DFT results

formula  space group  system  method  ε_⊥ (normal to the (0001) plane) [%]
Zr3S3Se2Te  P3m1  -0.8% biaxial strain in the (0001) plane  r2SCAN+D3(BJ)  0.422
K2ScInO4  #187  +2% biaxial strain parallel to (0001)  HSE  -0.859
NiTi  P-3  +2% biaxial strain in the (0001) plane  r²SCAN  -2.730
Pb6SSe4Te  #156  -2.4% biaxial strain parallel to (0001)  HSE  2.413
Mg3Pd4Ga2  P-3m1  -2.4% biaxial strain in the (0001) plane  r²SCAN  1.904
In4NPSb2  #160  +1.5% biaxial strain parallel to (0001)  r²SCAN  -0.940
HfTiVTe6  #156  -0.8% biaxial strain parallel to (0001)  r2SCAN+D3(BJ)  0.658
lead sulfide  #186  -1% biaxial strain parallel to (0001)  r2SCAN+rVV10  1.673
Ta2Nb2SiC2  #160  +1.2% biaxial strain parallel to (0001)  r²SCAN  -1.436
NpBr3  P63/m  +1.6% biaxial strain in the (0001) plane  GGA-PBEsol  -1.752
CaSnC2O6  #148  -1.5% biaxial strain parallel to (0001)  HSE  2.269
Ni5AgIn9  P31m  +2% biaxial strain in the (0001) plane  r²SCAN  -1.276